First-principles data

Within r²SCAN, of the electrons alone, at long wavelengths, monoclinic Sr$_2$Ti$_3$O$_8$ (C2/m) is found to have a refractive index of 2.086 and a linear birefringence of 0.299.
orthorhombic LaZrSbO$_6$ (Pna2$_1$) was studied in r²SCANh, of the electrons alone, at long wavelengths, where its refractive index equals 2.002 and its linear birefringence equals 0.040.